PBEsol on rescaled r2SCAN geometries run on hexagonal rhenium (space group P6_3/mmc), freestanding nanowire (growth direction [10-10], diameter 0.48 nm), longitudinal transport at 300 K, 6 atoms per period (remark: not checked against measurements; functionals differ widely on its moments) finished: Sharvin conductance at a Fermi-level offset of -0.2 eV = 2.15 G₀, Sharvin conductance at a Fermi-level offset of -0.1 eV = 1.98 G₀, Sharvin conductance at a Fermi-level offset of +0.1 eV = 1.02 G₀, Sharvin conductance at a Fermi-level offset of +0.2 eV = 1.00 G₀
PBEsol on rescaled r2SCAN geometries run on trigonal ditantalum nitride (space group P-3m1), freestanding nanowire (growth direction [2-1-10], diameter 0.58 nm), periodic Ta4N2 cell of 6 atoms, current parallel to the wire, at 300 K (remark: not checked against measurements) finished: Sharvin conductance at a Fermi-level offset of -0.2 eV = 3.22 G₀, Sharvin conductance at a Fermi-level offset of -0.1 eV = 3.98 G₀, Sharvin conductance at a Fermi-level offset of +0.1 eV = 5.80 G₀, Sharvin conductance at a Fermi-level offset of +0.2 eV = 6.41 G₀
PBEsol on rescaled r2SCAN geometries run on orthorhombic platinum silicide (space group Pnma), freestanding nanowire (growth direction [001], diameter 0.95 nm), periodic Pt14Si14 cell of 28 atoms, current parallel to the wire, at 300 K (remark: not checked against measurements; partly reconstructed from the ideal cut; gapped, so only thermal carriers conduct and the value is very unsure) finished: conductance in the ballistic limit = 1.41 G₀, G_ballistic/A = 0.155 ×10¹⁵ S/m², ballistic conductance per unit area relative to bulk = 0.390, electrical conductivity normalized to the bulk value for the same constant relaxation time = 0.113
PBEsol + non-self-consistent spin-orbit coupling on rescaled r2SCAN geometries run on cubic tantalum monocarbide (space group Fm-3m), freestanding nanowire (growth direction [110], diameter 1.04 nm), periodic Ta12C12 cell of 24 atoms, current parallel to the wire, at 300 K (remark: not checked against measurements) finished: Sharvin conductance at a Fermi-level offset of -0.2 eV = 6.97 G₀, Sharvin conductance at a Fermi-level offset of -0.1 eV = 5.96 G₀, Sharvin conductance at a Fermi-level offset of +0.1 eV = 4.58 G₀, Sharvin conductance at a Fermi-level offset of +0.2 eV = 5.09 G₀
PBEsol on rescaled r2SCAN geometries run on cubic AlSc (space group Pm-3m), freestanding nanowire (growth direction [100], diameter 1.08 nm), periodic Al8Sc8 cell of 16 atoms, current parallel to the wire, at 300 K (remark: not checked against measurements; functionals differ widely on its moments; its moments gain little, and may vanish with more k-points) finished: conductance in the ballistic limit = 7.69 G₀, G_ballistic/A = 0.665 ×10¹⁵ S/m², ballistic conductance per unit area relative to bulk = 1.79, electrical conductivity normalized to the bulk value for the same constant relaxation time = 1.67
PBEsol on rescaled r2SCAN geometries run on hexagonal tantalum mononitride (space group P-6m2), freestanding nanowire (growth direction [2-1-10], diameter 1.56 nm), periodic Ta26N26 cell of 52 atoms, current parallel to the wire, at 300 K (remark: not checked against measurements) finished: Sharvin conductance at a Fermi-level offset of -0.2 eV = 10.5 G₀, Sharvin conductance at a Fermi-level offset of -0.1 eV = 11.8 G₀, Sharvin conductance at a Fermi-level offset of +0.1 eV = 11.4 G₀, Sharvin conductance at a Fermi-level offset of +0.2 eV = 11.2 G₀
RPBE on rescaled r2SCAN geometries run on PdSi (space group Pnma), free-standing 0.64 nm diameter [100] nanowire, 12 atoms per repeat, as Pd6Si6, 300 K, current along the wire (remark: not checked against measurements) finished: Sharvin conductance at a Fermi-level offset of -0.2 eV = 1.72 G₀, Sharvin conductance at a Fermi-level offset of -0.1 eV = 2.46 G₀, Sharvin conductance at a Fermi-level offset of +0.1 eV = 1.05 G₀, Sharvin conductance at a Fermi-level offset of +0.2 eV = 1.00 G₀
PBEsol on rescaled r2SCAN geometries run on Mo3Si (space group Pm-3n), free-standing 0.78 nm diameter [100] nanowire, 16 atoms per repeat, as Mo12Si4, 300 K, current along the wire (remark: not checked against measurements) finished: conductance in the ballistic limit = 6.67 G₀, G_ballistic/A = 1.09 ×10¹⁵ S/m², ballistic conductance per unit area relative to bulk = 1.35, electrical conductivity normalized to the bulk value for the same constant relaxation time = 0.717, majority-spin fraction of the ballistic conductance = 44 %
r²SCAN run on OsSi (space group Pm-3m), free-standing 0.56 nm diameter [110] nanowire, 8 atoms per repeat, as Os4Si4, 300 K, current along the wire (remark: not checked against measurements; magnetic here, unlike the bulk, perhaps spuriously) finished: conductance in the ballistic limit = 2.24 G₀, G_ballistic/A = 0.711 ×10¹⁵ S/m², ballistic conductance per unit area relative to bulk = 1.56, electrical conductivity normalized to the bulk value for the same constant relaxation time = 0.674, majority-spin fraction of the ballistic conductance = 45 %
RPBE on rescaled r2SCAN geometries run on ZrSi2 (space group Cmcm), free-standing 0.83 nm diameter [100] nanowire, 12 atoms per repeat, as Zr4Si8, 300 K, current along the wire (remark: not checked against measurements; partly reconstructed from the ideal cut) finished: conductance in the ballistic limit = 2.04 G₀, G_ballistic/A = 0.287 ×10¹⁵ S/m², ballistic conductance per unit area relative to bulk = 0.841, electrical conductivity normalized to the bulk value for the same constant relaxation time = 0.447
RPBE on rescaled r2SCAN geometries run on cubic ScAl2 (space group Fd-3m), freestanding nanowire (growth direction [110], diameter 0.95 nm), periodic Al14Sc7 cell of 21 atoms, current parallel to the wire, at 300 K (remark: not checked against measurements) finished: conductance in the ballistic limit = 2.80 G₀, G_ballistic/A = 0.300 ×10¹⁵ S/m², ballistic conductance per unit area relative to bulk = 0.563, electrical conductivity normalized to the bulk value for the same constant relaxation time = 0.247, majority-spin fraction of the ballistic conductance = 57 %